Calculated properties

1. Br₆CsNb (R3̄m), in the CsNbCl₆ lattice: DD-r²SCANH calculated minimum direct band gap 2.563 eV
2. Mg₂Y (Fd3̄m): rev-vdW-DF2+U (remark: doubtful) electronic DOS in a window of about ±0.2 eV centered on the Fermi energy 1.108 states/eV per atom